Calculated properties

Calculations on an Al_i center in CdMg3Te4 [#215] (an ordered alloy) with HSE06 (remark: a lower state may be missing; spin-orbit coupling matters here, and is left out; the host's gap may be too narrow; this method missed its lab check) yield a trap level E_t − E_v (3+/1+) of 1.13 eV, a trap depth E_c − E_t (3+/1+) of 1.63 eV, a trap level E_t − E_v (1+/1-) of 2.49 eV and a trap depth E_c − E_t (1+/1-) of 0.26 eV.
Calculations on the Y_Ca–F_i pair in fluorite CaF2 (in its lowest form at each charge) with r²SCAN (remark: not checked against measurements) yield a trap level E_t − E_v (1+/0) of 0.41 eV, a pressure derivative of the (+1/0) level position above the valence-band maximum of -15 meV/GPa and a rate of change with pressure of E_C − E_T for the (+1/0) level of 82 meV/GPa.
Calculations on the B_Ga–V_N pair in GaN (net spin 1 μB at charge +2 and 0 μB at charge +1, in a metastable form at charge +1) with HISS (remark: one charge is never the lowest (negative U); this method missed its lab check) yield a trap level E_t − E_v (2+/1+) of 1.16 eV and a trap depth E_c − E_t (2+/1+) of 2.90 eV.
With r²SCAN with HSE06 band edges + a hydrogenic model with r²SCAN's band mass, we obtain for a K_i center in tetragonal perovskite BaO3Ti (remark: the perfect host is probably unstable at 0 K; a lower state may be missing; the host's gap is unsure) a trap level E_t − E_v (1+/0) of 3.31 eV and a trap depth E_c − E_t (1+/0) of 0.00 eV.